1. Si0.5Ge0.5(100)-(2×1):H surface with one H bonded to each dimer atom, recoil ejection of GeH from the surface, kick along the outward normal to the group GeH as a whole, which has 3 Ge-Si bonds to the surface and whose Ge lies 1.49 Å below the highest atom, 1.22 nm² cell at 0 K, one trajectory after a recoil of 9.832 eV: r²SCAN molecular dynamics largest substrate-atom displacement u_max at the instant the emitted GeH gets clear 1.15 angstrom
2. α-cristobalite SiO2(101) slab with single (Q3) silanols at a coverage of 4.9 nm⁻², In atom (in C6H18ClInSbSi2; bonded to Cl and Sb, and to 2 O of the surface) of the adsorbed product of the step O-InCl2* + Sb(SiMe3)3 → O-InCl(Sb(SiMe3)2)* + SiMe3Cl (earlier: InCl3 monomer binds at O-H and loses Cl as HCl), coverage 0.61 per nm²: r²SCAN on r²SCAN+rVV10 geometries (remark: the product may have lower forms; less sure, as electrons probably drifted into a level that the hole pulls down) QTAIM charge of In in the presence of the core hole, including the hole's charge 1.58 e, increase in the adsorbate's Bader electron population with the core hole (an overestimate of the charge transfer) 0.17
3. gaseous Ti(acac)Cl3, acac: acetylacetonate: ωB97X-D3(BJ) permanent electric dipole moment (μ) 7.72 D
4. GaP (F-43m) with 6.25% of the P atoms replaced by Te (1.5×10²¹ cm⁻³), periodic array of neutral dopants, at the undoped r2SCAN lattice, no spin-orbit coupling: DFT-r2SCAN (remark: not checked against measurements) no. of mobile electrons per dopant atom 1
5. single Ni adatom at a close-packed step of fcc Co(100): RPBE dNN(Co) at the step foot 2.38 angstrom, Bader atomic charge at the step foot -0.10 e, magnitude of the Hirshfeld-partitioned spin moment at the step foot 0.83 μ_B
6. O vacancy near the interface of monoclinic ZrO2 with its (001) face on amorphous SiO2, 3.5 Å into the monoclinic ZrO2 from interface 2, at a site bonded to 3 Zr: DFT-HSE06 (remark: one site in one model) net spin magnetic moment in charge state +1 1 μ_B, minimum zirconium–zirconium separation across the vacancy in the +1 charge state 3.25 angstrom, maximum Hirshfeld spin moment on a single atom (Zr), charge state +1 0.31 μ_B
7. splitting of chemisorbed HCl into chlorine and hydrogen adatoms on Mo(110) pre-covered by chlorine at 8.0 atoms/nm², 1.12 nm² cell: harmonic transition-state theory on rev-vdW-DF2 (remark: this method missed its lab check on clean surfaces' barriers; an adsorbed state may be short-lived; the layer rearranges into a higher form than its reference, and a lower one may exist; the saddle is mainly another motion than the bond's breaking) log10 of the rate constant of the forward reaction in s⁻¹ at 200 °C 7.5, log10 of the rate constant of the forward reaction in s⁻¹ at 300 °C 8.2, log10 of the rate constant of the forward reaction in s⁻¹ at 400 °C 8.7
8. hydrogen interstitial defect in a-Ga-Zn-O, Ga/Zn = 5/1, 174-atom sample no. 6: r²SCAN + transition-state theory (remark: a learned potential made the glass; the activation energy is too high, to judge by measurements) log10 of the defect diffusion coefficient in cm²/s for charge state +1 at 100 °C -23.3